First-principles data

We ran GGA-PBEsol on H randomly substituted for N in W2N (ditungsten nitride) (I41/amd, No. 141) (19% of N sites, equivalent to 6.2 per 100 total lattice sites) and found that its atomic RMSD from ideal lattice sites is 0.07 Å and its largest principal strain against the perfect crystal at equal volume (in any cell, uncertain by up to 2 points) is 1.5 %. We ran GGA-PBEsol on C atoms randomly occupying interstitial sites in TiSi2 (titanium disilicide) (Fddd, No. 70) (defect-to-lattice-site ratio 6.2:100) (remark: a cell changed shape, which a film might not allow) and found that its atomic RMSD from ideal lattice sites is 0.16 Å, its largest principal strain against the perfect crystal at equal volume (in any cell, uncertain by up to 2 points) is 3.1 %, its mean number of silicon neighbours around an interstitial is 3.9 and its mean number of titanium neighbours around an interstitial is 0.4. We ran GGA-PBEsol on Au randomly substituted for Al in AuAl2 (purple plague) (Fm-3m, No. 225) (9% of Al sites, equivalent to 5.8 per 100 total lattice sites) and found that its atomic RMSD from ideal lattice sites is 0.13 Å and its largest principal strain against the perfect crystal at equal volume (in any cell, uncertain by up to 2 points) is 0.8 %. When P randomly substituted for Ru in Ru (ruthenium) (P63/mmc, No. 194) (defect-to-lattice-site ratio 12.0:100) is calculated with GGA-PBEsol, the atomic RMSD from ideal lattice sites is 0.21 Å and the largest principal strain against the perfect crystal at equal volume (in any cell, uncertain by up to 2 points) is 1.1 %. When randomly placed interstitial C atoms in NiAl (Pm-3m) (11.8 per 100 lattice sites, begun on the site that a learned potential chose) is calculated with GGA-PBEsol (remark: the interstitials may not be on their most stable site; many interstitials left their starting site; many defects may have changed form on relaxing; a cell changed shape, which a film might not allow), the atomic RMSD from ideal lattice sites is 0.32 Å, the largest principal strain against the perfect crystal at equal volume (in any cell, uncertain by up to 2 points) is 3.4 %, the mean number of aluminum neighbours around an interstitial is 3.8 and the mean number of nickel neighbours around an interstitial is 2.4. We ran GGA-PBEsol on C atoms randomly occupying interstitial sites in Co (cobalt) (P63/mmc, No. 194) (c = 12.0/100 per lattice site, FM starting guess) and found that its atomic RMSD from ideal lattice sites is 0.09 Å, its largest principal strain against the perfect crystal at equal volume (in any cell, uncertain by up to 2 points) is 0.4 % and its mean number of cobalt neighbours around an interstitial is 6. We ran GGA-PBEsol on antisite disorder in Al3Nb (I4/mmm) (D022 structure, long-range order parameter 0.75, where 1 is ordered and 0 random) and found that its atomic RMSD from ideal lattice sites is 0.08 Å and its largest principal strain against the perfect crystal at equal volume (in any cell, uncertain by up to 2 points) is 2.6 %. We ran GGA-PBEsol on N atoms randomly occupying interstitial sites in RuAl (ruthenium aluminide) (Pm-3m, No. 221) (defect-to-lattice-site ratio 6.1:100) and found that its atomic RMSD from ideal lattice sites is 0.14 Å, its largest principal strain against the perfect crystal at equal volume (in any cell, uncertain by up to 2 points) is 1.0 %, its mean number of aluminum neighbours around an interstitial is 2 and its mean number of ruthenium neighbours around an interstitial is 4. When Cl randomly substituted for N in ZrN (zirconium nitride) (Fm-3m, No. 225) (12% of N sites, equivalent to 5.8 per 100 total lattice sites) is calculated with GGA-PBEsol, the atomic RMSD from ideal lattice sites is 0.15 Å and the largest principal strain against the perfect crystal at equal volume (in any cell, uncertain by up to 2 points) is 0.5 %. We ran GGA-PBEsol on a random distribution of platinum vacancies in PtSi (platinum silicide) (Pnma, No. 62) (12% of Pt sites, equivalent to 6.0 per 100 total lattice sites) (remark: the perfect host distorts too; part may come from the host's own distortion) and found that its atomic RMSD from ideal lattice sites is 0.17 Å and its largest principal strain against the perfect crystal at equal volume (in any cell, uncertain by up to 2 points) is 2.6 %. When N atoms randomly occupying interstitial sites in NiSi (nickel monosilicide) (Pnma, No. 62) (defect-to-lattice-site ratio 3.1:100) is calculated with GGA-PBEsol (remark: a cell changed shape, which a film might not allow), the atomic RMSD from ideal lattice sites is 0.12 Å, the largest principal strain against the perfect crystal at equal volume (in any cell, uncertain by up to 2 points) is 4.6 %, the mean number of silicon neighbours around an interstitial is 2 and the mean number of nickel neighbours around an interstitial is 3. When Si randomly substituted for Cr in Cr3Si (trichromium silicide) (Pm-3n, No. 223) (8% of Cr sites, equivalent to 6.2 per 100 total lattice sites) is calculated with GGA-PBEsol, the atomic RMSD from ideal lattice sites is 0.04 Å and the largest principal strain against the perfect crystal at equal volume (in any cell, uncertain by up to 2 points) is 0.2 %. We ran GGA-PBEsol on O atoms randomly occupying interstitial sites in WSi2 (tungsten disilicide) (I4/mmm, No. 139) (defect-to-lattice-site ratio 3.2:100) and found that its atomic RMSD from ideal lattice sites is 0.10 Å, its largest principal strain against the perfect crystal at equal volume (in any cell, uncertain by up to 2 points) is 0.6 %, its mean number of silicon neighbours around an interstitial is 2.2 and its mean number of tungsten neighbours around an interstitial is 2. We ran GGA-PBEsol on chemical (antisite) disorder in intermetallic PdAl (P213, No. 198) (long-range order parameter S = 0.75, with 1 fully ordered and 0 fully disordered) and found that its atomic RMSD from ideal lattice sites is 0.21 Å and its largest principal strain against the perfect crystal at equal volume (in any cell, uncertain by up to 2 points) is 1.1 %. We ran GGA-PBEsol on a random distribution of carbon vacancies in WC (tungsten carbide) (P-6m2, No. 187) (6% of C sites, equivalent to 2.9 per 100 total lattice sites) and found that its atomic RMSD from ideal lattice sites is 0.02 Å and its largest principal strain against the perfect crystal at equal volume (in any cell, uncertain by up to 2 points) is 0.4 %. When O atoms randomly occupying interstitial sites in ZrSi2 (zirconium disilicide) (Cmcm, No. 63) (defect-to-lattice-site ratio 2.9:100) is calculated with GGA-PBEsol, the atomic RMSD from ideal lattice sites is 0.10 Å, the largest principal strain against the perfect crystal at equal volume (in any cell, uncertain by up to 2 points) is 0.9 %, the mean number of silicon neighbours around an interstitial is 2.8 and the mean number of zirconium neighbours around an interstitial is 2.